First-principles data

[DFT-LDA] InTe (#194): density of states within about 0.2 eV of the Fermi level = 0.364 states/eV per atom
[revTPSS] Ge2Ga2Te5 (#164), +2.4% biaxial strain parallel to (0001) (remark: doubtful: the k-mesh, or the interpolation on it, may be too coarse): density of states within about 0.2 eV of the Fermi level = 0.327 states/eV per atom
[DFT (PBE)] Fe3CoNi2 (#123), -1% biaxial strain parallel to (001): density of states within about 0.2 eV of the Fermi level = 0.872 states/eV per atom, spin polarisation near the Fermi level = -52.90 %, largest spin moment on one atom = 2.646 μB, energy relative to the unstrained cell = 1.730 meV/atom, mean in-plane stress, positive in tension = -2.343 GPa
[DFT-LDA] Fe2RhAl (#123): density of states within about 0.2 eV of the Fermi level = 1.042 states/eV per atom, mean Fermi velocity = 2.246 10⁵ m/s, spin polarisation near the Fermi level = 15.70 %, largest spin moment on one atom = 1.908 μB
[LAK] InSbS4 (#65) (remark: doubtful): density of states within about 0.2 eV of the Fermi level = 0.119 states/eV per atom
[DFT (PBE)] MnCoSb2As2 (#6), [010]–[001] shear strain: +5.4%: density of states within about 0.2 eV of the Fermi level = 0.445 states/eV per atom, spin polarisation near the Fermi level = -34.41 %, largest spin moment on one atom = 2.293 μB, energy relative to the unstrained cell = 7.405 meV/atom, shear stress = 2.336 GPa
[DFT (PBEsol)] TiTa (#123): density of states within about 0.2 eV of the Fermi level = 1.515 states/eV per atom
[optB86b-vdW] Mo3SiC4 (#215): density of states within about 0.2 eV of the Fermi level = 0.692 states/eV per atom
[PBE+D3(BJ)] VTaSe4 (P-6m2): density of states within about 0.2 eV of the Fermi level = 0.577 states/eV per atom, spin polarisation near the Fermi level = -16.27 %, largest spin moment on one atom = 0.926 μB
[DFT (PBEsol)] A15 Cr3Ir, uniaxial strain ε = -0.8% along [110]: density of states within about 0.2 eV of the Fermi level = 1.475 states/eV per atom, energy relative to the unstrained cell = 0.733 meV/atom, uniaxial stress, positive in tension = -2.356 GPa
[DFT (PBEsol)] RuAg2 (#225) (remark: doubtful): density of states within about 0.2 eV of the Fermi level = 0.600 states/eV per atom, mean Fermi velocity = 2.345 10⁵ m/s, spin polarisation near the Fermi level = -57.92 %
[DFT-LDA] VO2 (#141): density of states within about 0.2 eV of the Fermi level = 0.698 states/eV per atom, spin polarisation near the Fermi level = 91.90 %, largest spin moment on one atom = 0.991 μB